formula; space group; case; method; result
GaAlB2N4; R3m; +1% biaxial strain in the (0001) plane, other dimensions held; DFT (r2SCAN); "energy relative to the unstrained structure 2.812 meV atom⁻¹; mean in-plane stress σ∥ (positive = tensile) 5.812 GPa"
V₂Mn₃Al; Cmmm; -0.8% uniaxial strain parallel to [100]; PET-OMat-S (machine-learned potential); "energy relative to the unstrained structure 0.574 meV atom⁻¹; σ_uniaxial (tensile > 0) -1.881 GPa"
GeSb₂Se₄; R3̄m; -0.75% uniaxial strain parallel to [0001]; r2SCAN+rVV10; "energy relative to the unstrained structure 0.175 meV atom⁻¹; σ_uniaxial (tensile > 0) -0.292 GPa"
Sr2Sb2O2S3; C2/m; +2.4% biaxial strain in the (001) plane; r2SCAN+rVV10; "energy relative to the unstrained structure 8.501 meV atom⁻¹; mean in-plane stress σ∥ (positive = tensile) 2.517 GPa"
Sc2HfTe4; Cmmm; -1% biaxial strain in the (001) plane; SevenNet-0 (machine-learned potential); "energy relative to the unstrained structure 1.264 meV atom⁻¹; mean in-plane stress σ∥ (positive = tensile) -0.758 GPa"
In₂AlBAs₄; Amm2; biaxially strained by +0.75% in the (001) plane; DFT (r2SCAN); "energy relative to the unstrained structure 0.863 meV atom⁻¹; mean in-plane stress σ∥ (positive = tensile) 0.794 GPa"
rock-salt PbSe; Fm3̄m; shear strain of +6.75% between the [110] and [001] directions; rVV10; "energy relative to the unstrained structure 7.107 meV atom⁻¹; tangential stress 1.062 GPa"
Hg₅Se₄Te; R3m; -2.4% uniaxial strain parallel to [0001]; Stillinger-Weber (force field); "energy relative to the unstrained structure 2.913 meV atom⁻¹; σ_uniaxial (tensile > 0) -1.313 GPa"
In₆NP₄As; R3; biaxially strained by +1% in the (0001) plane; GFN1-xTB (tight binding); "energy relative to the unstrained structure 1.776 meV atom⁻¹; mean in-plane stress σ∥ (positive = tensile) 1.130 GPa"
Cd₃STe₂; Imm2; biaxially strained by -2% in the (001) plane; DFT (r2SCAN); "energy relative to the unstrained structure 3.468 meV atom⁻¹; mean in-plane stress σ∥ (positive = tensile) -0.893 GPa"
Zr₂SiGeO₈; I4̄m2; under biaxial strain of +2% in the (110) plane, other dimensions fixed; SevenNet-l3i5 (machine-learned potential); "energy relative to the unstrained structure 13.34 meV atom⁻¹; mean in-plane stress σ∥ (positive = tensile) 8.724 GPa"
BaWSe₄; I4₁/amd; under biaxial strain of +2% in the (001) plane, other dimensions fixed; PET-OMat-S+D3(BJ) (machine-learned potential); "energy relative to the unstrained structure 4.508 meV atom⁻¹; mean in-plane stress σ∥ (positive = tensile) 0.935 GPa"
CoAlGe; P4/nmm; under biaxial strain of +2% in the (110) plane, other dimensions fixed; PET-OMat-S (machine-learned potential); "energy relative to the unstrained structure 10.54 meV atom⁻¹; mean in-plane stress σ∥ (positive = tensile) 5.539 GPa"
monoclinic ZnWO₄; -; -2% uniaxial strain parallel to [010]; DFT-LDA; "energy relative to the unstrained structure 2.291 meV atom⁻¹; σ_uniaxial (tensile > 0) -3.376 GPa"
body-centered cubic Ta; -; +1% uniaxial strain parallel to [001]; EAM (force field); "energy relative to the unstrained structure 0.835 meV atom⁻¹; σ_uniaxial (tensile > 0) 1.526 GPa"
zinc-blende CdS; -; +2% strain along the [001] axis, no transverse cell relaxation; Stillinger-Weber (force field); "energy relative to the unstrained structure 3.285 meV atom⁻¹; σ_uniaxial (tensile > 0) 2.095 GPa"